Q: What does r²SCAN on r²SCAN+rVV10 geometries give for reacted atomic S (turned into HOS (with OH from the slab, on Si)) on α-cristobalite SiO2(101) with 4.9 Q³ silanols/nm² (coverage 0.61 × 10¹⁴ cm⁻²) (remark: other products may be lower)?
A: The shift of the vacuum level by the adsorbate (relative to the adsorbate-free surface) is 0.10 eV.